Calculated properties

Within PBEsol, In3GaAl2N6 (No. 156) is found to have a unit cell dimension a of 3.330 angstrom and a lattice parameter c of 16.34 angstrom.
A neutral Ni-on-Fe antisite (next to 4 Co and 8 Ni) in Fe2Co3Ni3 (P4mm) (32-atom cell) was studied in PBEsol, where its mean radial displacement of the defect's first coordination shell (positive outward) equals -0.009 angstrom and its maximum atomic displacement in the host lattice equals 0.025 angstrom.